| crystal | space group | system | functional | result |
|---|---|---|---|---|
| stannic sulfide | Fd-3m | hydrogen interstitial | the study of a defect in DD-RSH-CAM (with r2SCAN's lattice and size correction) | EC − ED (DD-RSH-CAM) 0.25 eV; defect acceptor level above the VBM (DD-RSH-CAM) 2.36 eV; depth of the deepest CTL from the closest band edge (DD-RSH-CAM functional) 0.25 eV; ΔE_form(H_i, q = +1, EF = E_VBM) from DD-RSH-CAM with a H2(g) reservoir -0.86 eV |
| Rh2CaSi | Pnma | - | r2SCAN meta-GGA | E_form -0.7 eV per atom |
| Ni5Ta | Cmmm | - | r2SCAN+rVV10 | crystal density 11.54 g/cm3; energy relative to competing phases 28 meV atom⁻¹; cohesive energy 5.68 eV per atom; density of states at the Fermi energy 0.72 per eV per atom |
| GaMnCuS3(101) surface | C222_1 | against: InP | HSE06, as a correction to r2SCAN+rVV10 | E_vac − E_VBM (HSE06) 6.27 eV; HSE06 electron affinity 3.64 eV |